Relaxed structures from a DFT study of HfCp(NMe2)3 adsorbed on bare Co(0001)

They can include metastable forms and reference structures, such as a clean host or a free molecule. Learned potentials proposed many of the starting structures, and made any amorphous part.

A slab (C11Co112H23HfN3, net moment 199.7 μB), relaxed in r2SCAN+rVV10 with the first 56 atoms held:
150
Lattice="13.0347 0 0 -6.5174 11.2884 0 0 0 30" pbc="T T F"
Co 3.724 0.537 5
Co 10.242 0.537 5
Co -0.466 1.344 5
Co 6.052 1.344 5
Co 1.862 2.15 5
Co 8.38 2.15 5
Co 4.19 2.957 5
Co 10.707 2.957 5
Co 0 3.763 5
Co 6.517 3.763 5
Co 2.328 4.569 5
Co 8.845 4.569 5
Co -1.862 5.375 5
Co 4.655 5.375 5
Co 0.466 6.182 5
Co 6.983 6.182 5
Co -3.724 6.988 5
Co 2.793 6.988 5
Co -1.397 7.794 5
Co 5.121 7.794 5
Co 0.931 8.601 5
Co 7.448 8.601 5
Co -3.259 9.407 5
Co 3.259 9.407 5
Co -0.931 10.213 5
Co 5.586 10.213 5
Co -5.121 11.02 5
Co 1.397 11.02 5
Co 5.121 0.269 7.001
Co 11.638 0.269 7.001
Co 0.931 1.075 7.001
Co 7.448 1.075 7.001
Co 3.259 1.881 7.001
Co 9.776 1.881 7.001
Co -0.931 2.688 7.001
Co 5.586 2.688 7.001
Co 1.397 3.494 7.001
Co 7.914 3.494 7.001
Co 3.724 4.3 7.001
Co 10.242 4.3 7.001
Co -0.466 5.107 7.001
Co 6.052 5.107 7.001
Co 1.862 5.913 7.001
Co 8.38 5.913 7.001
Co -2.328 6.719 7.001
Co 4.19 6.719 7.001
Co 0 7.526 7.001
Co 6.517 7.526 7.001
Co -4.19 8.332 7.001
Co 2.328 8.332 7.001
Co -1.862 9.138 7.001
Co 4.655 9.138 7.001
Co 0.466 9.945 7.001
Co 6.983 9.945 7.001
Co -3.724 10.751 7.001
Co 2.793 10.751 7.001
Co 10.254 0.54 9.047
Co -0.457 1.349 9.041
Co 6.052 1.35 9.047
Co 1.869 2.156 9.041
Co 8.386 2.158 9.049
Co 4.197 2.956 9.048
Co 10.712 2.963 9.049
Co 0.006 3.773 9.045
Co 8.853 4.582 9.047
Co -1.861 5.387 9.047
Co 4.66 5.378 9.048
Co 6.989 6.189 9.042
Co -1.391 7.803 9.04
Co 5.129 7.801 9.041
Co 0.943 8.609 9.046
Co 3.272 9.418 9.048
Co -0.925 10.22 9.041
Co 3.705 0.514 9.11
Co 6.526 3.768 9.051
Co 2.337 4.579 9.053
Co 0.475 6.187 9.051
Co -3.73 7.032 9.108
Co 2.797 6.996 9.053
Co 5.632 10.213 9.108
Co 1.404 11.03 9.05
Co 7.476 8.632 9.157
Co -3.288 9.421 9.158
Co -5.102 10.992 9.158
Co 0.929 1.105 10.948
Co -1.833 9.14 10.947
Co 5.163 0.276 10.963
Co 11.622 0.305 10.96
Co 7.464 1.085 10.973
Co 3.26 1.923 10.962
Co 9.769 1.894 10.97
Co -0.929 2.713 10.958
Co 5.598 2.7 10.97
Co 1.395 3.516 10.962
Co 7.916 3.486 10.973
Co 3.727 4.314 10.976
Co 10.248 4.293 10.967
Co -0.451 5.107 10.972
Co 6.04 5.098 10.964
Co 1.866 5.917 10.985
Co 8.366 5.883 10.959
Co -2.289 6.708 10.961
Co 4.181 6.707 10.963
Co 0.025 7.528 10.957
Co 6.503 7.506 10.951
Co 2.324 8.33 10.975
Co 4.629 9.12 10.96
Co 0.489 9.942 10.961
Co 2.785 10.757 10.967
Co -4.172 8.285 11.292
Co 6.935 9.955 11.289
Co -3.683 10.799 11.307
H 11.373 0.315 13.046
H -2.241 6.469 13.047
H 5.284 0.484 13.104
H 3.451 2.07 13.124
H 4.393 9.238 13.136
H 8.526 5.67 13.152
N -3.946 7.714 13.334
N 6.333 10.094 13.327
H -0.042 0.927 13.443
H -1.866 8.158 13.45
N -3.282 11.254 13.364
H 5.672 8.082 13.539
C 12.29 0.119 13.645
H 1.822 1.547 13.581
H 7.196 6.765 13.554
C -2.566 7.347 13.649
H -1.512 10.082 13.56
C 2.88 1.338 13.732
C 8.254 6.576 13.73
C 5.328 9.101 13.717
C -1.869 11.098 13.716
Hf -4.656 9.678 13.836
H 11.963 0.187 14.691
H -2.451 7.028 14.693
H 4.831 0.101 14.759
H 3.145 1.548 14.776
H 8.403 6.32 14.788
H 5.048 9.205 14.774
H 6.858 7.857 16.059
C -4.081 8.611 16.134
C 7.545 8.69 16.082
C 7.196 10.056 16.127
H 1.911 0.605 16.222
H -3.502 7.703 16.171
C -3.562 9.917 16.166
H -2.518 10.177 16.235
H 6.193 10.448 16.157
C -4.659 10.818 16.159
